Computed values

1. S2Ti (space group P21/c): DFT-PBE crystallographic density Dx 3.43 g/cm³, energy above the lowest-energy combination of other phases 146 meV per atom, cohesive energy 4.96 eV/atom; vs expt.: S2Ti (CdI2 type, P-3m1): cohesive energy 326.2 kcal/mol; S2Ti (P-3m1): density 3.22 g/cm³ (293 K)
2. BiIrSSe2 (space group Pnma): DFT-HSE06 calculated band-gap energy 1.04 eV
3. B14Se5 (space group P1): DFT-HSE06 calculated smallest direct band-gap energy Eg,dir 1.04 eV
4. CdK2N12 (space group C2/m): DFT-r2SCAN crystallographic density Dx 2.49 g/cm³, energy above the lowest-energy combination of other phases 208 meV per atom, cohesive energy 3.92 eV/atom
5. Hf2VN3 (space group C2/m): DFT-r2SCAN E_form -1.71 eV/atom
6. LiSn3 (space group Pm-3m): DFT-r2SCAN crystallographic density Dx 6.13 g/cm³, energy above the lowest-energy combination of other phases 110 meV per atom, cohesive energy 2.89 eV/atom, electronic density of states at the Fermi level N(EF) 0.49 per eV per atom
7. MgPS4Tl (space group I222), gap: HSE06, wavelength: 589, thickness: 500: an independent-particle absorption spectrum (r2SCAN+rVV10, shifted to HSE06's gap) Vd 17.1
8. Bi2ClO4Pb (space group P4/mmm): HSE06+D3 total magnetic moment per atom 0.00 μB/atom